First-principles data

| Compound | Space group | System | Theory | Result |
|---|---|---|---|---|
| SnSi7Ge8 | P3m1, no. 156 | - | SevenNet-0 (machine-learned potential) | incompressibility 73 GPa |
| Zr2TiNi | P4mm | (110) surface, 4.4 Å film | vdW-DF3-opt2 | density of states within about 0.2 eV of the Fermi energy 1.299 states/eV per atom |